| Crystal | Symmetry | Theory | Net moment with spins free to turn [μB per formula unit] |
|---|---|---|---|
| Ba3SrTi2Tc2O12 | Pn-3m | r2SCAN, by a search for non-collinear orders | 0.00 |
| Ba₅Ti₈ReO₂₃ | P1, triclinic | r2SCAN+U, by a search for non-collinear orders | 0.00 |
| TlOsO3 | R-3 | r2SCAN+rVV10, by a search for non-collinear orders | 0.00 |
| Y₂CuO₄ | Cmce, orthorhombic | r2SCAN+U, by a search for non-collinear orders | 0.00 |
| Mn₂FeIr | P4/mmm, tetragonal | r2SCAN, by a search for non-collinear orders | 1.35 |
| Sr₈Ti₅Re₃O₂₄ | P1̄, triclinic | r2SCAN+U, by a search for non-collinear orders | 0.82 |
| BaLaFe3O7 | Cmm2 | r2SCAN+U, by a search for non-collinear orders | 0.00 |
| Cu₉Mg₈Fe₃Sb₄O₂₇ | P6̄2m, hexagonal | r2SCAN+U, by a search for non-collinear orders | 0.00 |
| TiV₂O₄ | Fd3̄m, cubic | r2SCAN+U, by a search for non-collinear orders | 0.00 |
| NaBa2Fe3O7 | P-421m | r2SCAN+U, by a search for non-collinear orders | 0.00 |
| CsFeO2 | C2/c | r2SCAN+U, by a search for non-collinear orders | 0.00 |
| NaCuCoSe2 | P3m1 | r2SCAN, by a search for non-collinear orders | 0.00 |
| Mn2Ir2Al | I4/mmm | r2SCAN, by a search for non-collinear orders | 0.00 |
| Cu₃FeGa₂Rh₂O₉ | P6̄m2, hexagonal | r2SCAN+U+rVV10, by a search for non-collinear orders | 0.00 |
| BiCr₂O₅ | P2₁2₁2₁, orthorhombic | r2SCAN, by a search for non-collinear orders | 0.00 |
| Li₂Mn₉GeO₁₂ | P3m1, trigonal | r2SCAN+U, by a search for non-collinear orders | 0.00 |
| Fe7Ta3O18 | P312 | r2SCAN, by a search for non-collinear orders | 0.00 |
| LiMnOsTcO₆ | C2, monoclinic | r2SCAN+U, by a search for non-collinear orders | 5.00 |
| MgTi3V9O16 | R-3m | r2SCAN+U, by a search for non-collinear orders | 0.00 |
| MnFe₃In₂O₉ | Cmcm, orthorhombic | r2SCAN+U+rVV10, by a search for non-collinear orders | 3.02 |
| MgMn₂Zn | Fm3̄m, cubic | r2SCAN, by a search for non-collinear orders | 3.93 |
| Fe3MoO6 | Ia-3 | r2SCAN+U, by a search for non-collinear orders | 0.00 |
| Fe6Ta4O19 | P-31m | r2SCAN, by a search for non-collinear orders | 0.00 |
| Cu₃O₂(BO₃) | P2₁/c, monoclinic | r2SCAN+U, by a search for non-collinear orders | 0.00 |